Simulation summary

- winstanleyite (titanium tellurite): DFT (r2SCAN) me* 2.30 m_e